{"compound": "Y3Cr5O12", "space_group": "Ia-3d, cubic", "method": "rev-vdW-DF2+U", "magnetic moment [μB per atom]": 0.75}